Formula; Symmetry; Case; Functional; HSE06 BTE lattice thermal conductivity κL in the best-conducting direction at 450 K [W/(m K)]; HSE06-BTE average κ_lat at 450 K with no isotope scattering [W/(m K)]; 4ph share of the total scattering rate of heat-carrying phonons at 450 K (HSE06 phonon BTE) [%]; HSE06 BTE mean free path Λ50 at 50% thermal conductivity accumulation at 450 K [nm]; BTE-calculated a-axis lattice thermal conductivity κL at T = 450 K at the HSE06 level [W/(m K)]; HSE06-BTE κl ∥ b at 450 K [W/(m K)]
K7Ba5Cu7O12; Cm; temperature: 450; HSE06; 1.09; 1.01; 16.1; 32.3; 1.00; 0.94